Calculated properties

Task: estimate the r²SCAN on HSE06 geometries result for oxygen at an interstitial site neighboring a substitutional indium dopant in elemental silicon (Si) (charge 0, spin 1/2, about Cs symmetry, nucleus: Si with 4 Si at 2.35 to 2.36 Å, 5.82 Å from the atom with the most spin) (remark: the isotropic part lacks core polarization).
Answer: isotropic ²⁹Si hyperfine parameter A_iso -18.9 MHz and anisotropic ²⁹Si hyperfine constant b (A∥ = a + 2b) -5.04 MHz